First-principles data

| compound | system | method | remark | adsorption energy (negative if bound) [eV] |
|---|---|---|---|---|
| GaMe3 adsorbed on α-cristobalite SiO2(101) with 2.4 OSiMe3 and 2.4 OH per nm² | associative (non-dissociative) adsorption at 0.61 nm⁻² | rev-vdW-DF2//r²SCAN+rVV10 | not checked against measurements; distant slab atoms move, so it may depend on the cell's size; one of several forms of this termination | -0.46 |